Computed values

In2Al2As3Sb (Pmm2) was studied in DFT-PBEsol (remark: without LO-TO splitting), where its top optical phonon equals 345 cm-1. PbSi3 (P-4m2, tetragonal) (constrained to the SnSi3 lattice) was studied in MS-PBEl, where its density of states within about 0.2 eV of the Fermi level equals 0.037 states/eV per atom. Within DFT-PBEsol, Ga2Se2Te (I41md) (+1% uniaxial strain along [001]) is found to have a lowest optical phonon at the zone centre (negative if imaginary) of 38.41 cm⁻¹, a mean electronic relative permittivity of 7.277, a long-wavelength refractive index (mean over directions) of 2.698 and a birefringence (extraordinary less ordinary index) of -0.117. Within DFT (r2SCAN), ScAgGaSn (Pmmm) is found to have a lowest optical phonon at the zone centre (negative if imaginary) of 64.28 cm⁻¹, an electron-phonon coupling constant λ of 0.396 and an electrons' mean free path at 300 K of 9.991 nm.